| formula | space group | method | result |
|---|---|---|---|
| tetragonal BaGdCuO5B | P4bm | r2SCAN | separation of the two highest valence bands in the VBM spin channel 0.98 eV |
| Na2SrNp2O7 | I4/mmm | r2SCAN | separation of the two highest valence bands in the VBM spin channel 0.65 eV |
| HgMn(SCN)4 | I-4 | r2SCAN | separation of the two highest valence bands in the VBM spin channel 0.18 eV |
| rhombohedral PuAc3Rb4S8 | R-3m | r2SCAN+rVV10 | separation of the two highest valence bands in the VBM spin channel 0.12 eV; ΔE to VB top of opposite spin 1.49 eV |
| cubic PuPa3Cs4S12 | Im-3m | r2SCAN+rVV10 | separation of the two highest valence bands in the VBM spin channel 0.00 eV |
| K2TaCl4F2 | C2/m | r2SCAN+rVV10 | separation of the two highest valence bands in the VBM spin channel 2.93 eV |
| rutile manganese dioxide | - | r2SCAN+U | separation of the two highest valence bands in the VBM spin channel 0.45 eV |
| tetragonal AuTl2Cl4 | P4/mmm | r2SCAN+rVV10 | separation of the two highest valence bands in the VBM spin channel 0.30 eV |
| tetragonal VRb2Cl4 | I4/mmm | r2SCAN+U+rVV10 | separation of the two highest valence bands in the VBM spin channel 0.00 eV |
| trigonal IrSrTeO6 | P-31c | r2SCAN | separation of the two highest valence bands in the VBM spin channel 0.16 eV |
| Y6RhO12 | R-3 | r2SCAN | separation of the two highest valence bands in the VBM spin channel 0.00 eV |
| trigonal UCr2O6 | P-31m | r2SCAN+U | separation of the two highest valence bands in the VBM spin channel 0.00 eV |
| InTiMoO6 | P42nm | r2SCAN+U | separation of the two highest valence bands in the VBM spin channel 0.00 eV |
| hexagonal CrMgN2 | P6_3/mmc | r2SCAN | separation of the two highest valence bands in the VBM spin channel 0.05 eV |
| monoclinic CuTlAsBr6 | C2 | r2SCAN+rVV10 | separation of the two highest valence bands in the VBM spin channel 0.07 eV |
| trigonal NiZn2Rb3F9 | P-3m1 | r2SCAN+U | separation of the two highest valence bands in the VBM spin channel 0.18 eV |